Calculated properties

Formula  Symmetry  Method  Result
Na2Ti2SbO15P3  P-1  r²SCAN  electron self-trapping energy 0.70 eV; depth of the self-trapped electron's level 2.01 eV
α-CrSr2O4  I4/mmm  r2SCAN+U  formation energy -2.79 eV/atom